First-principles data

Formula  Symmetry  System  Functional  Remark  Result
Ir  Fm-3m  kink in the A step (close-packed, with a square microfacet) on the (111) surface, unreconstructed, from the vicinal (15 13 23) surface with kinks 12.2 Å apart and terraces 8.9 Å wide  r²SCAN+rVV10 on rescaled PBEsol geometries  this method missed its lab check; not converged with the slab's thickness or the k-mesh  energy cost of forming a single kink 267 meV; average distance between independent, thermally generated kinks as estimated at 25 °C 4400 nm; average distance between independent, thermally generated kinks as estimated at 200 °C 95 nm; average distance between independent, thermally generated kinks as estimated at 400 °C 14 nm
elementary step *CH3OH → *CH3O + *H on Rh(111) in the presence of 1.9 adsorbed MeCp per nm²  -  1.57 nm² cell  RPBE//rev-vdW-DF2  -  barrier height from the adsorbed reactant to the transition state 0.89 eV; activation energy of the reverse reaction from the separately adsorbed products 0.69 eV
a single Cr adatom at an A step (with a square microfacet) of Ru(0001)  -  -  transition-state theory on r²SCAN+rVV10 with PBEsol's prefactor  this method missed its lab check on barriers; functionals disagree on its spin; the slab's magnetism may be an artefact; only a scale, as the barrier is under 3 kT  per-path rate constant for adatom hopping on the terrace at 400 °C 5.4e+11 s⁻¹
ordered In0.25Al0.75As  No. 215  Pt-for-In substitution, an ordered alloy  HSE06 hybrid DFT  -  ZPL for capture of a valence-band hole (initial charge state -1) 1.10 eV; reorganisation energy λ for hole capture by a centre of charge -1 0.26 eV; average phonon energy ⟨ħω⟩ for hole trapping at a defect of charge -1 25 meV; Huang–Rhys factor (lower bound) for hole capture in the -1 charge state 10.1; classical activation energy for non-radiative capture of a hole by the defect with charge -1 0.69 eV; emission maximum assuming radiative hole capture by a center of charge -1 0.84 eV
zinc blende Si0.5Ge0.5  -  Co in an interstitial position, an ordered alloy, charge 0, spin 3/2, about Td symmetry, nucleus: Si with 4 Ge at 2.40 Å, 9.9 Å from the atom with the most spin, mean of 12 alike  HSE06 hybrid DFT  -  local spin population from Voronoi analysis 0.006 electrons; spin-up minus spin-down p occupation in the atom's PAW sphere 0.001 electrons
gas-phase reaction Hf(CH3O)(MeCp)2(CH3) + SiH3NHSiH3 → Hf(N(SiH3)2)(CH3O)(MeCp)2 + CH4  -  second reactant: a molecular model of an imide bridge; surface modeled: silicon nitride  transition-state theory with Eckart tunneling on PW6B95-D3(BJ)//ωB97X-D3(BJ)  not checked against measurements  decadic logarithm of the reaction rate constant in cm³ per molecule per second at 100 °C in the high-pressure limit -25.9; decadic logarithm of the reaction rate constant in cm³ per molecule per second at 200 °C in the high-pressure limit -24.1; decadic logarithm of the reaction rate constant in cm³ per molecule per second at 300 °C in the high-pressure limit -22.8; decadic logarithm of the reaction rate constant in cm³ per molecule per second at 400 °C in the high-pressure limit -21.8
amorphous indium gallium oxide with an atomic In:Ga ratio of 1:2  -  Ga atom (bonded to 5 O at 1.88 to 2.03 Å), defect-free, quenched sample 5  LAK on r²SCAN geometries  such values missed their lab check; a learned potential made the glass  ⁷¹Ga NMR quadrupolar coupling parameter C_Q -14.4 MHz
amorphous Ga-Zn oxide (Ga:Zn = 1:1)  -  Zn atom (bonded to 4 O; 3.32 Å from the defect) at interstitial H (charge -1; as H on metal; nearest metals Zn at 1.6 Å, Zn at 1.8 Å, Ga at 3.1 Å, Ga at 3.2 Å and Zn at 3.3 Å)  LAK on r²SCAN geometries  such values missed their lab check; a learned potential made the glass; usually not the lowest form at this charge  QCC C_Q for Zn-67 32.6 MHz